Computed values

AM05 gives a neutral Cr-on-Ti antisite in TiCr2Mn in F-43m (32-atom cell) a density of states N(E) averaged over approximately EF ± 0.4 eV of 0.694 states/eV per atom.
MS-B86bl predicts that Sc₄B₇C in Cmmm, No. 65 (near configuration) has a density of states N(E) averaged over approximately EF ± 0.4 eV of 0.267 states/eV per atom.